Computed values

HSE06 gives the Y_Zr-Y_Zr associate in monoclinic ZrO2 (in its lowest form at each charge) (remark: the pair may not be bound; its two charges lie on unlike sites or axes; not checked against measurements) a transition level above the valence band top at a hydrostatic volume change of -1.5% (0/-2) of 1.183 eV, a transition level above the valence band top at a hydrostatic volume change of +1.5% (0/-2) of 1.152 eV, a transition level above the valence band top at -2% biaxial strain in the (001) plane (0/-2) of 1.233 eV, a transition level above the valence band top at +2% biaxial strain in the (001) plane (0/-2) of 1.167 eV, a transition level above the valence band top at -1% strain under uniaxial stress along [100] (0/-2) of 1.180 eV and a transition level above the valence band top at +1% strain under uniaxial stress along [100] (0/-2) of 1.153 eV.
one-shot HSE06 on r2SCAN+rVV10 orbitals and geometries predicts that a free-standing Hf0.5Zr0.5O2 slab (parent phase: tetragonal P42/nmc, orientation: (101), cation layers: 5) (indexed on a 3.6 × 3.6 × 5.2 Å cell, Hf and Zr in alternate planes, with 5 H2O taken up on each face per 45 Å² cell) (remark: the same calculation in r2SCAN+rVV10 missed its lab check; the bare film is only metastable; it may have no barrier to the lower form; only metastable) has an energy change from the bare film (per H2O taken up, negative if favorable) of -0.877 eV.
r2SCAN+rVV10 gives a single adatom of Co on Al(111) with one quarter of its top-layer sites taken by Mn (remark: this method missed its lab check on metal adatoms; the adatom is metastable, as it's lower once it enters or rearranges the surface; the adatom is partly embedded, or the surface buckles under it; functionals disagree on its spin; the added element's arrangement is assumed) an adsorption energy from the free atom (negative if bound) of -3.405 eV.
HSE06 on r2SCAN geometries predicts that an O atom (bonded to 3 In and 1 Zn; 2.79 Å from the defect) at an O vacancy (charge +2; the missing O was bonded to 2 In and 2 Zn; nearest metals In at 2.1 Å, Zn at 2.4 Å, In at 2.5 Å, Zn at 2.7 Å and Zn at 2.9 Å) in amorphous InGaZnO_x (In/Ga/Zn molar ratio 5/1/3) (remark: such values missed their lab check; a learned potential made the glass; includes a lasting rearrangement of the glass; the sign means little, as η is near 1) has a quadrupole coupling C_Q of ¹⁷O of 2.62 MHz.
PBEsol on r2SCAN geometries gives vanadium diffusing by the vacancy mechanism in RhAl (Pm-3m, no. 221) (on Rh's site, paired with a vacancy of Rh) (remark: the same calculation in r2SCAN missed its lab check; an upper bound) an activation energy of diffusion at a fixed vacancy concentration of 3.49 eV.
DD-r2SCAN predicts that the Hf_Al-Mg_Al associate in α-Al2O3 (R-3c, no. 167) (in its lowest form at each charge) (remark: not checked against measurements) has a lowest principal value of the elastic dipole (positive if it expands the crystal) (charge 0) of 21.6 eV, a middle principal value of the elastic dipole (positive if it expands the crystal) (charge 0) of 24.6 eV and a highest principal value of the elastic dipole (positive if it expands the crystal) (charge 0) of 26.6 eV.
binary-encounter-Bethe (BEB) theory on G0W0 levels//ωB97X-D3(BJ) predicts that gaseous GaCl2(hfac) (name: dichloro(hexafluoroacetylacetonato)gallium) (remark: not checked against measurements) has a total electron-impact ionization cross section at 12 eV of 0.0994 Å², a total electron-impact ionization cross section at 15 eV of 1.72 Å², a total electron-impact ionization cross section at 20 eV of 5.78 Å², a total electron-impact ionization cross section at 30 eV of 13.6 Å², a total electron-impact ionization cross section at 50 eV of 21.7 Å² and a total electron-impact ionization cross section at 70 eV of 24.7 Å².
r2SCAN gives Zn2SnO4 (P4122), with 12.5% of Sn replaced by Hf (1.5 × 10^21 cm^-3) (periodic array of neutral dopants, at the undoped r2SCAN lattice, no spin-orbit coupling) (remark: the same calculation in HSE06 missed its lab check) a computed change in the band gap on doping (between the host-like band edges) of 0.162 eV.
r2SCAN gives an In atom (bonded to 5 O; 3.82 Å from the defect) at an O vacancy (charge +2; the missing O was bonded to 2 Ga and 1 Zn; nearest metals Zn at 2.1 Å, Ga at 2.3 Å, Ga at 2.9 Å, Ga at 3.0 Å and Zn at 3.7 Å) in amorphous InGaZnO_x (In/Ga/Zn molar ratio 1/2/1) (remark: such values missed their lab check, which had only other elements; a learned potential made the glass) a quadrupole coupling C_Q of ¹¹⁵In of 96 MHz and a field-gradient asymmetry η of 0.56.
HSE06-D3(BJ)//r2SCAN+rVV10 with a ωB97M-V cluster correction gives the reaction O-SiH2I* + OH → O-SiHI* + H2O (hydrogen abstraction by a radical; following O-H* + SiH2I2 → O-SiH2I* + HI; the grafted Si is bonded to one O of the surface) on OH-terminated α-cristobalite SiO2(101) with 4.9 OH nm⁻² as single silanols (1.63 nm² cell) (remark: not checked against measurements) a reaction energy (from the separated reactants to the separated products) of -1.23 eV, a reaction energy (from the separated reactants to the adsorbed products, before desorption) of -1.73 eV and a desorption energy of the gaseous product of 0.50 eV.
DD-r2SCAN predicts that the N_Ge-N_Ge associate in Ge (in its lowest form at each charge) has a lowest principal value of the elastic dipole (positive if it expands the crystal) (charge 0) of -27.2 eV, a middle principal value of the elastic dipole (positive if it expands the crystal) (charge 0) of -27.2 eV and a highest principal value of the elastic dipole (positive if it expands the crystal) (charge 0) of 2.2 eV.
PBEsol gives Re at the Σ3 (111)[1-10] symmetric tilt grain boundary in fcc Cu (one solute atom per 0.66 nm²) (remark: only its sign in r2SCAN was checked against measurements) a Rice-Wang change in the work of separation per solute atom (negative if embrittling) (solute at its most stable site on either fracture surface) of 0.10 eV.
ωB97M-V/SMD//B3LYP-D4 gives the intermediate in the aqueous cleavage of the Si-N bond of Si(NH2)(OH)2-NH2 (a cluster model of silicon nitride) by H3PO4 with H3O⁺ (3 further explicit waters, etchant at 1 mol/L, its parts already together, associative path; at this point: adduct) a Si-N Wiberg bond order (bond to the leaving group) of 0.47, an intrinsic atomic orbital charge on the central Si of 1.86 e and an intrinsic atomic orbital charge on the leaving N of -0.77 e.
HSE06 ΔSCF predicts that an O atom (bonded to 3 Zr at 2.07 to 2.15 Å; 2.0 Å from the defect's centre; 3.9 Å into the amorphous ZrO2 from the interface) at an O vacancy (charge +2; 5.7 Å into the amorphous ZrO2 from the interface) in a stack of amorphous ZrO2 on amorphous Al2O3 (remark: atoms' shifts narrowly missed their lab check; one small model of the interface; includes a wider rearrangement of the stack) has a core-level O 1s binding-energy shift (relative to the same atom without the defect) of 1.25 eV.
ωB97M-V/SMD//B3LYP-D4 gives the aqueous cleavage of the Si-O bond of Si(OH)2-O in the ring Si(OH)2O(SiH2O)3 (a cluster model of SiO2) by HO2⁻ (keeping its O-O bond) (3 further explicit waters, etchant at 1 mol/L, associative path) (remark: this method missed its lab check; the change with temperature is unreliable) a Gibbs energy barrier at 80 °C (largest rise from the reactants or any minimum reached first) of 59.2 kJ/mol and a log10 of the Eyring rate per bond in s⁻¹ (80 °C, 1 mol/L of etchant) of 4.1.
harmonic transition-state theory on rev-vdW-DF2 predicts that F transfer from adsorbed SiClF3 to the Mo/Si-terminated tetragonal MoSi2(110) surface to give SiClF2* and F* (remark: this method missed its lab check on barriers; DFT didn't follow the whole path) has a log10 of the forward rate constant in s⁻¹ (200 °C) of 7.0, a log10 of the forward rate constant in s⁻¹ (300 °C) of 7.9, a log10 of the forward rate constant in s⁻¹ (400 °C) of 8.6, a log10 of the backward rate constant in s⁻¹ (300 °C, per site at unit coverages) of 2.1 and a log10 of the reaction probability per collision from the gas (300 °C) of -4.2.